DFT-PBEsol predicts that a sheet of GeBiSbTe4 (+1% biaxial strain in its plane) has a hole conductivity effective mass (directional harmonic mean) of 0.414 m0, a total energy per atom referenced to zero strain of 1.425 meV per atom and an average in-plane stress σ_2D (+ tensile, − compressive) of 1.063 N/m.

DFT-PBE gives PbTiSe3 (space group Amm2) a hole conductivity effective mass (directional harmonic mean) of 0.969 m0.

PBE+D3(BJ) predicts that the gallium phosphide GaP has a hole conductivity effective mass (directional harmonic mean) of 0.211 m0. When it is measured, the hole mass is 0.6 m_e (single value).

PBEsol+D3(BJ) gives ordered In1.5Ga0.5S3 (space group R3, rhombohedral) ((0001) biaxial strain, ε = -1.5%) a hole conductivity effective mass (directional harmonic mean) of 0.614 m0.

DFT-PBEsol predicts that LiInPI (space group R3m, rhombohedral) (1 GPa) (remark: doubtful) has a hole conductivity effective mass (directional harmonic mean) of 0.380 m0.

vdW-DF-cx predicts that ordered W0.5Mo0.5O3 (space group P4/n, tetragonal) (-2.25% strain along the [100] axis, no transverse cell relaxation) (remark: doubtful) has a hole conductivity effective mass (directional harmonic mean) of 0.829 m0.

r2SCAN+rVV10 gives a nanosheet of gallium sulfide GaS (remark: doubtful) a hole conductivity effective mass (directional harmonic mean) of 3.024 m0.

GLLB-SC gives high tridymite (SiO2) ((10-10) biaxial strain, ε = +1.6%) (remark: doubtful) a hole conductivity effective mass (directional harmonic mean) of 1.783 m0.